Computed values

rev-vdW-DF2 run on adsorbate-free AlN(10-10), ordered monolayer of the phosphonic acid C12H11O3P (R-PO(OH)2 → RPO3H* + H*, R = biphenyl-4-yl, H* on a surface anion), 4.32 molecules per nm², 2 per cell (remark: not checked against measurements; protons moved, so the layer isn't quite the equation's product; the molecules pull a cation off the surface, and may etch it) finished: monolayer formation energy per molecule from the uncoated substrate and the vapor (negative values favorable) = -6.11 eV, ΔE_rxn per unit area (vs uncoated surface + gas, negative if exothermic) = -26.4 eV/nm²
r2SCAN+rVV10 on rev-vdW-DF2 geometries run on adsorbate-free GaN(10-10), ordered monolayer of the carboxylic acid C8H8O2 (R-COOH → RCOO* + H*, R = benzyl, H* on a surface anion), 2.43 molecules per nm², 2 per cell (remark: not checked against measurements) finished: monolayer formation energy per molecule from the uncoated substrate and the vapor (negative values favorable) = -4.26 eV
r2SCAN+rVV10 on rev-vdW-DF2 geometries run on unmodified rhodium (111), ordered monolayer of the phosphonic acid C11H25O3P (R-PO(OH)2 → RPO3H* + ½ H2, R = undecyl), 4.02 molecules per nm², 1 per cell (remark: not checked against measurements) finished: monolayer formation energy per molecule from the uncoated substrate and the vapor (negative values favorable) = -2.60 eV, substrate work function before coating = 5.25 eV
r2SCAN+rVV10 on rev-vdW-DF2 geometries run on bare m-ZrO2(-111) surface, ordered monolayer of the carboxylic acid C12H22O2 (R-COOH → RCOO* + H*, R = undec-10-enyl, H* on a surface anion), 4.51 molecules per nm², 2 per cell (remark: not checked against measurements) finished: monolayer formation energy per molecule from the uncoated substrate and the vapor (negative values favorable) = -2.91 eV
BEEF-vdW on rev-vdW-DF2 geometries run on unmodified ruthenium (0001), ordered monolayer of the sulfonic acid C10H5F17O3S (R-SO3H → RSO3* + ½ H2, R = 1H,1H,2H,2H-perfluorodecyl), 3.17 molecules per nm², 2 per cell (remark: not checked against measurements) finished: monolayer formation energy per molecule from the uncoated substrate and the vapor (negative values favorable) = -2.24 eV, substrate work function before coating = 5.24 eV
r2SCAN+rVV10 on rev-vdW-DF2 geometries run on adsorbate-free NiAl(110), ordered monolayer of the thiol C10H5F17S (R-SH → RS* + ½ H2, R = 1H,1H,2H,2H-perfluorodecyl), 2.89 molecules per nm², 1 per cell (remark: not checked against measurements) finished: monolayer formation energy per molecule from the uncoated substrate and the vapor (negative values favorable) = -2.01 eV, substrate work function before coating = 4.88 eV
optB88-vdW on rev-vdW-DF2 geometries run on adsorbate-free ZrN(100), ordered monolayer of the carboxylic acid C9H18O2 (R-COOH → RCOO* + ½ H2, R = octyl), 3.82 molecules per nm², 2 per cell (remark: not checked against measurements) finished: monolayer formation energy per molecule from the uncoated substrate and the vapor (negative values favorable) = -3.96 eV
rev-vdW-DF2 run on unmodified iridium (111), ordered monolayer of the amine C12H27N (R-NH2 → RNH2*, R = dodecyl), 5.24 molecules per nm², 1 per cell (remark: not checked against measurements; a thicker slab probably binds a little more strongly) finished: monolayer formation energy per molecule from the uncoated substrate and the vapor (negative values favorable) = -1.89 eV, ΔE_rxn per unit area (vs uncoated surface + gas, negative if exothermic) = -9.9 eV/nm²
r2SCAN+rVV10 on rev-vdW-DF2 geometries run on bare Ag(111), ordered monolayer of the phosphonic acid C11H25O3P (R-PO(OH)2 → RPO3H* + ½ H2, R = undecyl), 3.47 molecules per nm², 1 per cell (remark: not checked against measurements) finished: monolayer formation energy per molecule from the uncoated substrate and the vapor (negative values favorable) = -2.17 eV, substrate work function before coating = 4.56 eV
BEEF-vdW on rev-vdW-DF2 geometries run on pristine (10-10) surface of wurtzite ZnO, ordered monolayer of the amine C4H11N (R-NH2 → RNH2*, R = butyl), 4.47 molecules per nm², 3 per cell (remark: not checked against measurements) finished: monolayer formation energy per molecule from the uncoated substrate and the vapor (negative values favorable) = -1.17 eV
r2SCAN+rVV10 on rev-vdW-DF2 geometries run on bare CoSi2(111), ending in a Si-Co-Si trilayer, ordered monolayer of the thiol C12H26S (R-SH → RS* + ½ H2, R = dodecyl), 5.47 molecules per nm², 2 per cell (remark: not checked against measurements) finished: monolayer formation energy per molecule from the uncoated substrate and the vapor (negative values favorable) = -1.56 eV, substrate work function before coating = 5.34 eV
rev-vdW-DF2 run on Si(111), with one H on each top Si atom, ordered monolayer of the alkene C13H27N (Si-H* + R-CH=CH2 → Si-CH2CH2R*, R = 11-aminoundecyl), 3.13 molecules per nm², 2 per cell (remark: not checked against measurements) finished: monolayer formation energy per molecule from the uncoated substrate and the vapor (negative values favorable) = -2.30 eV, ΔE_rxn per unit area (vs uncoated surface + gas, negative if exothermic) = -7.2 eV/nm²